Calculations on a parallel bilayer of PtS2 on HfS2 midway between AbC AbC and AbC BcA stacking (sites labeled bottom to top, uppercase for anions and lowercase for cations, strained to the same lattice parameter) with HSE06-D3(BJ) on r²SCAN+rVV10 geometries (remark: not checked against measurements) yield a potential step (top vacuum minus bottom vacuum) of -33.4 mV. Calculations on the reaction O-Ta(NMe2)4* + H → O-Ta(NMe2)3* + HNMe2 (ligand's removal by a hydrogen atom; following O-H* + Ta(NMe2)5 → O-Ta(NMe2)4* + HNMe2; the grafted Ta is bonded to one O of the surface) on α-cristobalite SiO2(101) terminated by 4.9 non-geminal single silanol groups per nm² (A = 1.63 nm² per surface cell) with HSE06-D3(BJ)//r²SCAN+rVV10 (remark: not checked against measurements; other bonds change too) yield an E(separated products) − E(separated reactants) of -1.08 eV, a reaction energy from separated reactants to adsorbed products, before desorption of -1.91 eV and a product desorption energy of 0.83 eV. With rev-vdW-DF2, we obtain for the reaction SiF2N(CH3)2* → N(CH3)2* + SiF2* on Si-terminated tetragonal MoSi2(112) a d(N–Si) at the transition state for the bond being cleaved of 2.54 Å, a TS imaginary mode frequency with a frozen slab (absolute value) of 80 cm-1, a q_Bader(ads) at the TS of -0.67 e and a ΔE_ZPE‡ for the forward reaction of -0.04 eV. With ωB97M-V/SMD//B3LYP-D4 with no outer waters, we obtain for the aqueous conversion of [Cu(C2H2N3)(H2O)4]⁺ (square pyramidal, doublet, ligand bound by 1 ring N) to [Cu(C2H2N3)(H2O)3]⁺ (square planar, doublet, ligand bound by 1 ring N) (balanced by liquid water; ligand, in any protonation state: 1,2,3-triazole) (remark: not checked against measurements) a ΔG°(25 °C) of 10.6 kJ/mol. With r²SCAN+rVV10, we obtain for single Rh atom on a freestanding 1L graphene sheet with no defects (remark: this method missed its lab check) a maximum binding energy over all sites, relative to the free atom (positive = bound) of 1.39 eV, an energy at the penetration transition state, referenced to the free atom of 7.07 eV, an energy of the Rh atom at its global minimum site, bulk Rh as reference of 4.40 eV and a transition-state energy for passing through the sheet, relative to bulk Rh of 12.86 eV. Calculations on HF-assisted hydrolysis of the Ge–Ge bond in the germanium cluster model Ge(GeH3)(OH)2-GeH3 in aqueous solution (3 extra explicit H2O, [etchant] = 1 M, direct route, no adduct) with ωB97M-V/SMD//B3LYP-D4 (remark: this method missed its lab check; ωB97M-V's barriers for Ge and SiGe are far above those from measured etch rates) yield a Gibbs free energy barrier at 25 °C (largest rise from the reactants or any preceding minimum) of 147.5 kJ/mol, a log10 of the Eyring rate constant per bond (s⁻¹) at 25 °C and 1 M etchant of -13.1 and a decimal logarithm of the second-order Eyring rate coefficient per bond in dm³ mol⁻¹ s⁻¹ at 25 °C and infinite dilution of -13.1. Calculations on the reaction [C2F3O2]* + Mo(CO)6 → [C2F3O2]Mo(CO)5* + CO at a full inhibitor layer of CF3COOH (bound by CF3COOH + OH* → C2O2F3* + H2O; 3.6 per nm²) on amorphous Al2O3 with 7.2 OH per nm² (1.11 nm² cell, gas at 10 Pa) with transition-state theory on HSE06-D3(BJ)//r²SCAN+rVV10 (remark: not checked against measurements; an unconfirmed saddle; one patch of a glass that a learned potential made; the slab has a lower form; with estimated vibrations) yield an activation energy for reaction out of the adsorbed state from the Arrhenius equation at 250 °C of 1.64 eV, a log10 of the rate constant from the adsorbed state in s⁻¹ at 250 °C of -3.0, a log10 of the reverse rate constant in s⁻¹ at 250 °C of 8.7 and a log10 of the reactive sticking probability at 250 °C of -15.4. Calculations on PdAl intermetallic (P2_13, #198) with RPBE (remark: not checked against measurements) yield an unbound Schottky defect formation energy per f.u. of 3.06 eV, an exchange antisite (AB + BA) formation energy, defects far apart of 2.87 eV, an E_f(V_Pd + Pd_i) at infinite separation of 4.58 eV and an E_f(V_Al + Al_i) at infinite separation of 4.99 eV. Calculations on the gas-phase reaction SiCl3(CH2CH2CH3) + SiH3OSiOSiH3 → SiCl(OSiH3)2(SiCl2(CH2CH2CH3)) (second reactant: a molecular model of a twofold Si, which is a silylene; surface modeled: silica) with r²SCAN-D4//ωB97X-D3(BJ) (remark: not checked against measurements) yield a heat of reaction ΔH at 298 K of -161.7 kJ/mol. Calculations on interstitial H in amorphous In-Ga-Zn oxide (In:Ga:Zn = 1:2:1) (charge -1, with H bonded to Ga at 1.81 Å, In at 1.91 Å, and 2.46 Å from the nearest O) with r²SCAN (remark: a learned potential made the glass; this method's wavenumbers just missed their lab check) yield a highest harmonic vibrational frequency of H of 1335 cm-1 and a Bader charge on H of -0.47 e. With r²SCAN-D4/SMD//B3LYP-D4, we obtain for the oxidation of the Ge-H bond in the SiGe cluster model GeH(SiH3)2-H by aqueous peracetic acid (single-step oxidation in 1 M etchant, 3 extra water molecules treated explicitly) (remark: this method missed its lab check; B3LYP-D4 and ωB97M-V disagree, so the saddle may be misplaced; ωB97M-V's barriers for Ge and SiGe are far above those from measured etch rates) a Gibbs free energy barrier at 25 °C (largest rise from the reactants or any preceding minimum) of 69.3 kJ/mol and a log10 of the Eyring rate constant per bond (s⁻¹) at 25 °C and 1 M etchant of 0.6. Calculations on an O atom (bonded to 1 Ga and 2 Zn at 1.81 to 1.92 Å) (the higher in coupling of 2 such) in InGaZnO4 in a low-density amorphous state at 4.75 g/cm³ (melt-quench model no. 4, without defects) with r²SCAN with semicore states (remark: such values missed their lab check; a learned potential made the glass) yield a ¹⁷O NMR quadrupolar coupling parameter C_Q of 4.84 MHz. With r²SCAN, we obtain for a free-standing (010) slab, 1.17 nm thick, of nickel silicide (NiSi) (Pnma, #62) (7 atomic planes, ordered array of 3.5 O adatoms per nm² on the upper surface) a Fermi-level DOS normalized per conductor atom of 0.334 states/(eV atom). With ωB97X-D3(BJ), we obtain for gaseous ZrCl4(AsH3)⁻ (doublet, anion of: (arsine)tetrachlorozirconium) a maximum Hirshfeld spin population on a single Cl atom of 0.07 and a Hirshfeld spin population on the arsine ligand of 0.07. Calculations on CH2CCHCCH on the Al/Ir-terminated (110) surface of IrAl with RPBE//rev-vdW-DF2 (remark: the same calculation in rev-vdW-DF2 missed its lab check on binding energies) yield an adsorption free energy in the harmonic approximation at 200 °C and 10 Pa of -0.62 eV, an adsorption free energy in the harmonic approximation at 300 °C and 10 Pa of -0.30 eV and an adsorption free energy in the harmonic approximation at 400 °C and 10 Pa of 0.03 eV. With PBEsol on HSE06 geometries, we obtain for a substitutional Co impurity at the Ga site in beta-Ga2O3 (C2/m, #12) (charge +1, spin 1/2, on the Ga site with 6 O at a mean 2.00 Å, about Cs symmetry, nucleus: Co with 6 O at 1.84 to 1.95 Å, part of the defect and with the most spin) a net unpaired spin inside the atomic Voronoi polyhedron of 0.689 electrons.